Computed values

* Cl<sub>2</sub>CuK in P4/mmm, no. 123: B3LYP theoretical energy band gap 2.5 eV
* Mo3AlC2 in P63/mmc, -1.2% biaxial strain in the (0001) plane: DFT (PBEsol) theoretical energy band gap 0.0 eV
* CMoW in P3m1, no. 156, -3% uniaxial deformation along [1-100]: WC theoretical energy band gap 0.0 eV
* As<sub>2</sub>Ge<sub>2</sub>STe<sub>4</sub> in Cm, no. 8: DFT (PBEsol) theoretical energy band gap 0.0 eV